{"compound": "β-Ga2O3", "space_group": "C2/m", "system": "F on O's site next to Fe on Ga's site, charge +1, spin 5/2, on the O site with 3 Ga at a mean 1.91 Å and the Ga site with 6 O at a mean 2.00 Å, about C1 symmetry, nucleus: O with 2 Ga at 1.84 to 1.85 Å and 1 Fe at 1.93 Å, 1.93 Å from the atom with the most spin", "method": "HSE06 hybrid DFT", "principal component of A(¹⁷O) with the smallest absolute value [MHz]": -11.7, "¹⁷O A-tensor eigenvalue of intermediate magnitude [MHz]": -15.3, "¹⁷O HFC principal value A_ii (greatest in magnitude) [MHz]": -18.5, "core contribution to the ¹⁷O Fermi contact term [MHz]": 3.16}
{"compound": "alpha-aluminum(III) oxide", "system": "complex of a substitutional zinc impurity at the aluminum site and a hydrogen interstitial defect, charge +2, spin 1, about C1 symmetry, nucleus: O with 3 Al at 1.88 to 2.00 Å, 2.72 Å from the atom with the most spin", "method": "HSE06 hybrid DFT", "principal component of A(¹⁷O) with the smallest absolute value [MHz]": 32.9, "¹⁷O A-tensor eigenvalue of intermediate magnitude [MHz]": 33.5, "¹⁷O HFC principal value A_ii (greatest in magnitude) [MHz]": -144, "core contribution to the ¹⁷O Fermi contact term [MHz]": 49.9}
{"compound": "monoclinic hafnium(IV) oxide", "system": "complex of a substitutional titanium impurity at the hafnium site and a lithium interstitial defect, charge -1, spin 1, about C1 symmetry, nucleus: O with 3 Hf at 2.09 to 2.18 Å and 1 Ti at 2.19 Å, 2.19 Å from the atom with the most spin", "method": "HSE06 hybrid DFT", "principal component of A(¹⁷O) with the smallest absolute value [MHz]": 1.23, "¹⁷O A-tensor eigenvalue of intermediate magnitude [MHz]": 2.06, "¹⁷O HFC principal value A_ii (greatest in magnitude) [MHz]": 3.92, "core contribution to the ¹⁷O Fermi contact term [MHz]": 0.20}
{"compound": "monoclinic zirconium(IV) oxide", "space_group": "#14", "system": "complex of a substitutional tantalum impurity at the zirconium site and a hydrogen interstitial defect, charge -1, spin 1/2, about C1 symmetry, nucleus: O with 2 Zr at 2.02 to 2.11 Å, 1 Ta at 2.09 Å and 1 H at 2.15 Å, 2.09 Å from the atom with the most spin", "method": "HSE06 hybrid DFT", "principal component of A(¹⁷O) with the smallest absolute value [MHz]": -3.38, "¹⁷O A-tensor eigenvalue of intermediate magnitude [MHz]": 5.79, "¹⁷O HFC principal value A_ii (greatest in magnitude) [MHz]": 7.72, "core contribution to the ¹⁷O Fermi contact term [MHz]": 0.86}
{"compound": "ordered Hf0.5Zr0.5O2", "space_group": "#7", "system": "complex of a substitutional nitrogen impurity at the oxygen site and a substitutional tantalum impurity at the hafnium site, polar orthorhombic phase, Hf and Zr in alternate (001) planes, charge +1, spin 1/2, on the O site with 2 Hf and 1 Zr at a mean 2.11 Å, about C1 symmetry, nucleus: O with 2 Hf at 2.03 to 2.16 Å and 1 Zr at 2.15 Å, 2.68 Å from the atom with the most spin", "method": "HSE06 hybrid DFT", "remark": "this charge is never the stable one", "principal component of A(¹⁷O) with the smallest absolute value [MHz]": -5.71, "¹⁷O A-tensor eigenvalue of intermediate magnitude [MHz]": -5.75, "¹⁷O HFC principal value A_ii (greatest in magnitude) [MHz]": -25.4, "core contribution to the ¹⁷O Fermi contact term [MHz]": 5.26}